{"compound": "rhombohedral SrPtCuZn", "space_group": "R3m, rhombohedral", "method": "vdW-DF3-opt1", "density of states within about 0.2 eV of the Fermi energy [states/eV per atom]": 0.349, "⟨vF⟩ [10⁵ m/s]": 6.280}
{"compound": "Hf2AuAl", "space_group": "I4/mmm", "method": "r²SCAN", "density of states within about 0.2 eV of the Fermi energy [states/eV per atom]": 0.809, "⟨vF⟩ [10⁵ m/s]": 4.429, "isotropic shear modulus μ (Hill approximation) [GPa]": 43.43, "Young's modulus (Voigt–Reuss–Hill average) [GPa]": 117.8, "second-order elastic constant C11 [GPa]": 173.3, "second-order elastic constant C12 [GPa]": 105.3}
{"compound": "monoclinic ordered Zr₀.₅Ti₁.₅CoGe", "space_group": "Pm, monoclinic", "method": "MS-B86bl", "density of states within about 0.2 eV of the Fermi energy [states/eV per atom]": 0.795}
{"compound": "tetragonal Co₅PtCu", "space_group": "I4mm, tetragonal", "method": "HSE06", "density of states within about 0.2 eV of the Fermi energy [states/eV per atom]": 0.358, "DOS spin polarization near EF [%]": -43.16, "maximum atom-resolved spin moment [μ_B]": 2.236}
{"compound": "hexagonal InSb", "space_group": "P-6m2, hexagonal", "method": "TPSS", "density of states within about 0.2 eV of the Fermi energy [states/eV per atom]": 0.519, "⟨vF⟩ [10⁵ m/s]": 11.02}
{"compound": "NiAgCu6", "space_group": "P2/m", "system": "at 7.5 GPa", "method": "r²SCAN", "density of states within about 0.2 eV of the Fermi energy [states/eV per atom]": 0.335}
{"compound": "FeRhPt4", "space_group": "Amm2", "system": "on the lattice of FeRhNi4", "method": "r²SCAN", "density of states within about 0.2 eV of the Fermi energy [states/eV per atom]": 0.887, "DOS spin polarization near EF [%]": 25.09, "maximum atom-resolved spin moment [μ_B]": 3.015}
{"compound": "tetragonal YTiPt₆", "space_group": "P4/mmm, tetragonal", "system": "+2.25% shear deformation between [110] and [001]", "method": "PBEsol", "density of states within about 0.2 eV of the Fermi energy [states/eV per atom]": 0.479, "E_strain [meV/atom]": 2.962, "σ_shear [GPa]": 2.687}
{"compound": "rhombohedral InAl₃NSb₃", "space_group": "R3m, rhombohedral", "method": "LDA", "density of states within about 0.2 eV of the Fermi energy [states/eV per atom]": 0.123}
{"compound": "hexagonal CoNi₂InSb", "space_group": "P-6m2, hexagonal", "system": "under uniaxial strain of -0.75% in the [1-100] direction", "method": "OFR2", "density of states within about 0.2 eV of the Fermi energy [states/eV per atom]": 0.889}
{"compound": "tetragonal Ta₂NiSi₂", "space_group": "P4/mbm, tetragonal", "method": "TM", "density of states within about 0.2 eV of the Fermi energy [states/eV per atom]": 0.557}
{"compound": "trigonal Pt₂Pb₃", "space_group": "P-3m1, trigonal", "system": "in the Pt₂In₃ lattice", "method": "HSE12s", "density of states within about 0.2 eV of the Fermi energy [states/eV per atom]": 0.320}
{"compound": "LaY4Ga5", "space_group": "P4/mmm", "method": "r²SCAN", "density of states within about 0.2 eV of the Fermi energy [states/eV per atom]": 0.407}
{"compound": "monoclinic IrNi₃Ge₂Si₂", "space_group": "Pm, monoclinic", "system": "under uniaxial strain of -2.4% in the [001] direction", "method": "r²SCAN", "density of states within about 0.2 eV of the Fermi energy [states/eV per atom]": 0.280, "E_strain [meV/atom]": 4.395, "uniaxial tensile stress (negative in compression) [GPa]": -4.315}
{"compound": "tetragonal RhPdNi₂Ge₂", "space_group": "P4mm, tetragonal", "method": "PBEsol", "density of states within about 0.2 eV of the Fermi energy [states/eV per atom]": 0.393}
{"compound": "cubic Zr₃AlC", "space_group": "Pm-3m, cubic", "system": "+1% (001) biaxial strain, out-of-plane dimension fixed", "method": "PBEsol", "density of states within about 0.2 eV of the Fermi energy [states/eV per atom]": 0.456, "E_strain [meV/atom]": 3.519, "mean biaxial stress (tension positive) [GPa]": 3.482}
{"compound": "tetragonal WTl₂OF₅", "space_group": "I4mm, tetragonal", "method": "SOGGA11", "remark": "doubtful: the average over energy may be far from the value at the Fermi level itself, and can even change the other way", "density of states within about 0.2 eV of the Fermi energy [states/eV per atom]": 0.618}
{"compound": "orthorhombic Ta₅Os", "space_group": "Cmmm, orthorhombic", "method": "PBEsol", "density of states within about 0.2 eV of the Fermi energy [states/eV per atom]": 0.765}
{"compound": "monoclinic Zr₂CoSi₂", "space_group": "C2/m, monoclinic", "method": "PBEsol", "density of states within about 0.2 eV of the Fermi energy [states/eV per atom]": 0.704}
{"compound": "monoclinic ordered Ge₀.₇₅Sn₀.₂₅C", "space_group": "Pm, monoclinic", "method": "vdW-DF2", "density of states within about 0.2 eV of the Fermi energy [states/eV per atom]": 0.287}
{"compound": "orthorhombic Ir₃B₂", "space_group": "Imma, orthorhombic", "system": "under uniaxial strain of -1% in the [001] direction", "method": "r²SCAN", "density of states within about 0.2 eV of the Fermi energy [states/eV per atom]": 0.337, "E_strain [meV/atom]": 1.770, "uniaxial tensile stress (negative in compression) [GPa]": -4.623}
{"compound": "ScIrCoSi", "space_group": "F-43m", "method": "PBEsol", "density of states within about 0.2 eV of the Fermi energy [states/eV per atom]": 0.322, "⟨vF⟩ [10⁵ m/s]": 4.234, "DOS spin polarization near EF [%]": 81.44, "isotropic shear modulus μ (Hill approximation) [GPa]": 72.01, "Young's modulus (Voigt–Reuss–Hill average) [GPa]": 193.4, "second-order elastic constant C11 [GPa]": 286.2}
{"compound": "tetragonal Hf₂Ni₂Au", "space_group": "P4/mbm, tetragonal", "system": "-3% (100) biaxial strain, out-of-plane dimension fixed", "method": "PBEsol", "density of states within about 0.2 eV of the Fermi energy [states/eV per atom]": 0.480, "E_strain [meV/atom]": 38.05, "mean biaxial stress (tension positive) [GPa]": -14.16}
{"compound": "tetragonal MgTaPdAu", "space_group": "P4mm, tetragonal", "method": "HSE06", "density of states within about 0.2 eV of the Fermi energy [states/eV per atom]": 0.464, "⟨vF⟩ [10⁵ m/s]": 6.941}
{"compound": "D022 NbNi₃", "method": "mTASK", "density of states within about 0.2 eV of the Fermi energy [states/eV per atom]": 0.364, "⟨vF⟩ [10⁵ m/s]": 4.568}
{"compound": "tetragonal Ti₄FeAu₃", "space_group": "P4/mmm, tetragonal", "system": "+1.5% (110) biaxial strain, out-of-plane dimension fixed", "method": "PBEsol", "density of states within about 0.2 eV of the Fermi energy [states/eV per atom]": 1.157, "E_strain [meV/atom]": 7.048, "mean biaxial stress (tension positive) [GPa]": 5.141}
{"compound": "FePdS2", "space_group": "P-6m2", "system": "-1% uniaxial strain along [0001]", "method": "OFR2", "density of states within about 0.2 eV of the Fermi energy [states/eV per atom]": 0.796, "⟨vF⟩ [10⁵ m/s]": 2.577, "DOS spin polarization near EF [%]": -26.00, "maximum atom-resolved spin moment [μ_B]": 1.019}
{"compound": "cubic YMgAl₄", "space_group": "F-43m, cubic", "method": "HSE12s", "density of states within about 0.2 eV of the Fermi energy [states/eV per atom]": 0.503}
{"compound": "Nb4Zn3", "space_group": "P6/mmm", "system": "on the lattice of Nb4Al3", "method": "mBEEF", "remark": "doubtful", "density of states within about 0.2 eV of the Fermi energy [states/eV per atom]": 0.618}
{"compound": "tetragonal Fe₂CoGe", "space_group": "P4/mmm, tetragonal", "method": "r²SCAN", "density of states within about 0.2 eV of the Fermi energy [states/eV per atom]": 0.632, "⟨vF⟩ [10⁵ m/s]": 4.286, "DOS spin polarization near EF [%]": -45.93, "maximum atom-resolved spin moment [μ_B]": 2.900}
{"compound": "Pb2FeBiO6", "space_group": "Fm-3m", "method": "PBEsol", "density of states within about 0.2 eV of the Fermi energy [states/eV per atom]": 0.207, "DOS spin polarization near EF [%]": -82.00, "maximum atom-resolved spin moment [μ_B]": 2.353}
{"compound": "Mn4GaAl", "space_group": "Cmmm", "method": "PBEsol", "density of states within about 0.2 eV of the Fermi energy [states/eV per atom]": 0.957}